Simulation summary

| compound | space group | system | method | remark | result |
|---|---|---|---|---|---|
| AuCuGa2O4 | P-6m2 | Ag substituting for Cu, 1 in 4 | PBEsol | - | substitution energy 0.5 eV |
| monoclinic In5GaP2Sb4 | Cm | - | N12 | - | formation energy -0.1 eV/atom |
| orthorhombic Ba5Sb4 (001) | Cmce | 4.5 Å slab | PBEsol | - | electron affinity 2.0 eV |
| Ca3Au8Sn3 | P-1 | neutral Ca vacancy (next to 12 Au and 4 Sn), 28-atom cell, from the pure elements | PBEsol | - | formation energy 3.1 eV |
| stannite Cu2HgSiTe4 | I-42m | Au substitutional on Cu (Au_Cu), 1 in every 8 substituted | HSE06 | - | substitution energy 0.5 eV |
| cubic WCr4Al | F-43m | neutral interstitial He atom (He_i), calculated in a cell of 24 atoms | HSE06 | - | density of states within about 0.4 eV of the Fermi level 0.409 states/eV per atom |
| PtHg | - | (110) surface slab, thickness of about 8 Å, with substitution of the outermost Hg by Cd | r2SCAN | - | work function 4.5 eV |
| cubic LaYAl2 | Fm-3m | Zn substitutional on Al (Zn_Al), 1 in every 16 substituted | PBEsol | - | substitution energy 0.2 eV |
| rock salt gallium telluride | Fm-3m | Fe substitutional on Ga (Fe_Ga), 1 in every 27 substituted | r2SCAN | doubtful | substitution energy 0.5 eV |
| cubic MoFe2Al | Fm-3m | - | EAM (force field) | not the ground state | volume 14 Å³/atom |
| tetragonal K2TlVSe4 (100) | I-42m | 7.8 Å slab | PET-MAD-S 1.6 (machine-learned potential) | - | surface energy 0.2 J/m2 |
| orthorhombic lanthanum cuprate (La2CuO4) | Cmce | - | PBEsol | - | density of states within about 0.4 eV of the Fermi level 0.159 states/eV per atom |
| monoclinic Ca2Au3Sn2 | C2/m | neutral Ca on the Au site (Ca_Au) (3-fold site), 42-atom cell, chemical potentials of the pure elements | r2SCAN | - | formation energy 0.9 eV |
| trigonal cobalt(III) chloride (CoCl3) | P-31m | freestanding sheet, N = 4 layers | rVV10 | - | cleavage energy 0.3 J/m2 |
| WCoNi2 | I-4m2 | neutral Ni vacancy (site 1 of 2), 32-atom cell | r2SCAN | - | density of states within about 0.4 eV of the Fermi level 0.725 states/eV per atom |
| rhombohedral TiSn3S6Se2 | R-3m | - | PBEsol | - | median energy of the optical transitions 2.943 eV |